Formula & Space group & System & Functional & Result \\
\hline
Pb2ZrTiO6 & Pmm2 & +1% biaxial strain in the (001) plane, other dimensions held & r²SCAN & ⟨d$_{NN}$⟩ 2.045 angstrom; minimum first-shell coordination distance d$_{min}$ of O 1.757 angstrom; longest center-to-vertex distance in the O coordination polyhedron 2.139 angstrom \\
orthorhombic cesium copper trichloride & C222$_1$, #20 & +1% equibiaxial strain in (001), other strain components zero & GGA-PBEsol & ⟨d$_{NN}$⟩ 2.486 angstrom; minimum first-shell coordination distance d$_{min}$ of Cl 2.207 angstrom; longest center-to-vertex distance in the Cl coordination polyhedron 2.346 angstrom \\
trigonal Ba3 O2 Se1 & P$\bar{3}$m1, #164 & lattice parameters set to Sr$_3$O$_2$Se values & r²SCAN & ⟨d$_{NN}$⟩ 2.713 angstrom; mean distance between the barium site and the 6 closest atoms 2.777 angstrom \\
rhombohedral Sb2 Se1 Te2 & R3m, #160 & +2% strain along the [11$\bar{2}$0] axis, no transverse cell relaxation & r2SCAN+D3(BJ) & ⟨d$_{NN}$⟩ 2.944 angstrom; minimum first-shell coordination distance d$_{min}$ of Sb 2.805 angstrom; longest center-to-vertex distance in the Sb coordination polyhedron 3.187 angstrom \\
orthorhombic scandium niobate & Cmmm, #65 & lattice parameters set to GaNbO$_4$ values & GGA-PBEsol & ⟨d$_{NN}$⟩ 1.947 angstrom; mean distance between the scandium site and the 6 closest atoms 2.031 angstrom \\
trigonal Hf3 N6 Nb2 Zr1 & P3m1, #156 & -3% equibiaxial strain in (0001), other strain components zero & GGA-PBE & ⟨d$_{NN}$⟩ 2.198 angstrom; minimum first-shell coordination distance d$_{min}$ of Hf 2.186 angstrom; longest center-to-vertex distance in the Hf coordination polyhedron 2.231 angstrom \\
monoclinic chromium ferrite & C2/c, #15 & lattice parameters set to Mn$_2$CrO$_4$ values & r²SCAN & ⟨d$_{NN}$⟩ 1.977 angstrom; mean distance between the iron site and the 4 closest atoms 2.006 angstrom \\
hexagonal Mo2 Se8 V1 W1 & P$\bar{6}$m2, #187 & +1.5% equibiaxial strain in (0001), other strain components zero & PBE+D3(BJ) & ⟨d$_{NN}$⟩ 2.528 angstrom; minimum first-shell coordination distance d$_{min}$ of Mo 2.537 angstrom; longest center-to-vertex distance in the Mo coordination polyhedron 2.538 angstrom \\